1. BaRuZn3 [Pm-3m]: r²SCAN volume per atom 23 Å³/atom
2. La2Ir4ZnSb3 [P-4m2]: r²SCAN unscreened Drude plasma frequency ħω_p 3.13 eV, lowest bare plasma energy over all polarisations 2.14 eV, ħω of the lowest plasmon 15.42 eV, solar-weighted absorptance of an optically thick sample 50 %, visible light transmittance of a 10 nm film 29 %, width of the photon-energy range with hyperbolic dispersion 0.00 eV
3. Cr2MoF8 [C2/m]: r²SCAN+U elastic constant C46 5.6 GPa
4. C22H32CoN2O10 [P1]: r²SCAN+rVV10 mean Bader basin volume V_Bader of N 8.7 Å³, mean Bader basin volume V_Bader of H 5.2 Å³, mean Bader basin volume V_Bader of Co 9.6 Å³, mean Bader basin volume V_Bader of C 8.9 Å³, mean Bader basin volume V_Bader of O 16.2 Å³